monoclinic Ag₂Ga₂S₃Te (#5), holes in the valence band by HSE06 + SOC => maximum PF/τ at 300 K 17 ×10¹⁰ W/(m K² s), maximum PF/τ at 600 K 28 ×10¹⁰ W/(m K² s), maximum PF/τ at 900 K 32 ×10¹⁰ W/(m K² s)
rhombohedral cesium hexafluoroaurate (#148), mobile electrons by HSE06 + SOC (remark: The electrons are so heavy that they may hop rather than move in bands, which the calculation assumes) => maximum PF/τ at 300 K 13 ×10¹⁰ W/(m K² s), maximum PF/τ at 600 K 9.5 ×10¹⁰ W/(m K² s), maximum PF/τ at 900 K 6.8 ×10¹⁰ W/(m K² s)
rhombohedral BiI3 (R-3), holes by r2SCAN + SOC => maximum PF/τ at 300 K 14 ×10¹⁰ W/(m K² s), maximum PF/τ at 600 K 17 ×10¹⁰ W/(m K² s), maximum PF/τ at 900 K 18 ×10¹⁰ W/(m K² s)
rhombohedral B₂BaO₇Sb₂ (#155), mobile electrons by r2SCAN + SOC => maximum PF/τ at 300 K 16 ×10¹⁰ W/(m K² s), maximum PF/τ at 600 K 31 ×10¹⁰ W/(m K² s), maximum PF/τ at 900 K 45 ×10¹⁰ W/(m K² s)